trigonal Ru5Ni (P-3m1) by PBEsol => formation energy 0.05 eV/atom
tetragonal SrCaCu2Bi4 (P4mm) by PBE => formation energy -0.37 eV/atom
Ge2C (P3m1) by LDA (remark: doubtful: it includes the strain energy of another functional's geometry) => formation energy 0.47 eV/atom
tetragonal BaMgAs (I4/mmm) by SCAN (remark: doubtful: it includes the strain energy of another functional's geometry) => formation energy -0.42 eV/atom
SrAl2SnO6 (R32) by SevenNet-0 (machine-learned potential) => formation energy -2.46 eV/atom
tetragonal Y2InGa5 (I4/mmm) by PBE => formation energy -0.49 eV/atom
trigonal GeInSb3S7 (P3m1) by r²SCAN+rVV10 (remark: doubtful: it includes the strain energy of another functional's geometry) => formation energy -0.38 eV/atom
Fe3PtPd (P4mm) by MACE-MPA-0 (machine-learned potential) => formation energy -0.09 eV/atom
monoclinic Na6LiAuS4 (C2/m) by PBE => formation energy -1.04 eV/atom
Ni2As2VO8 (P21/c) by PBE+U => formation energy -1.68 eV/atom
cubic In4As3P (P-43m) by LDA => formation energy -0.21 eV/atom
monoclinic ScInN2 (Pm) by PBE (remark: doubtful: it includes the strain energy of another functional's geometry) => formation energy -0.77 eV/atom
Rb2Pd3Te4 (Fddd) by PET-MAD-S 1.6 (machine-learned potential) => formation energy -0.73 eV/atom
monoclinic K2NiF5 (C2/m) by PBE+U => formation energy -2.56 eV/atom
PbSiO3 (Pm-3m) by PBE => formation energy -1.77 eV/atom; vs lab value: PbSiO3 (alamosite, P2/c): formation enthalpy -273.83 kcal/mol
hexagonal ReMoS4 (P-6m2) by rev-vdW-DF2 => formation energy -0.78 eV/atom
trigonal InBNAs (P3m1) by PBE (remark: doubtful: it includes the strain energy of another functional's geometry) => formation energy -0.02 eV/atom
hexagonal WC (P63mc) by PBE (remark: doubtful: it includes the strain energy of another functional's geometry) => formation energy 0.44 eV/atom; vs lab value: WC (P-6m2): formation enthalpy -38 kJ/mol (298 K)
orthorhombic Ge2N2O (Cmc21) by MACE-MPA-0 (machine-learned potential) => formation energy -0.64 eV/atom
InAl3P2Sb2 (R3m) by PBE => formation energy -0.27 eV/atom
tetragonal GeSiO4 (P-421m) by PBE => formation energy -2.09 eV/atom
GeSi4C5 (R3m) by optB88-vdW => formation energy 0.55 eV/atom
orthorhombic Ag2InAlSe4 (Aem2) by PBE (remark: doubtful: it includes the strain energy of another functional's geometry) => formation energy -0.47 eV/atom
rhombohedral Er2Mn11Co6C3 (R-3m) by PBE => formation energy -0.04 eV/atom